Computed values

- Y3LaO6 (R3): PBE cell volume per atom 15.4 Å³/atom